Formula	Symmetry	System	Method	Remark	Result
HgCd$_4$S$_5$	R3m	-	optB86b-vdW	-	volume 25 Å³ per atom
BiIn3Te4	I4/mmm	(001) surface	RPBE	relaxed again to a volume 9% larger than its try's	adsorption energy of H by RPBE 0.59 eV; adsorption energy of OH by RPBE 0.56 eV; adsorption energy of H less that of OH by RPBE 0.03 eV
GdNi$_2$Al	Pmma	-	r2SCAN	-	volume 16 Å³ per atom
LaRh$_2$Sn	P6$_3$/mmc	-	r2SCAN	-	volume 21 Å³ per atom
SiO2	C2/m	interstitial Al	r2SCAN	-	binding energy of one added Al atom -3.26 eV; voltage for one added Al atom -1.09 V; volume that one added Al atom takes up -23.5 Å³; change of the cell's net moment with one Al atom added 1 μB
GaSn2Bi	I-42d	-	r2SCAN+rVV10	-	magnetic moment 0.0 μB per atom
Zr$_3$BSe$_3$	P2$_1$/m	-	r2SCAN	-	magnetic moment 0.0 μB per atom
Ti$_3$NbC$_4$	Cmmm	-	r2SCAN	-	theoretical band gap 0.0 eV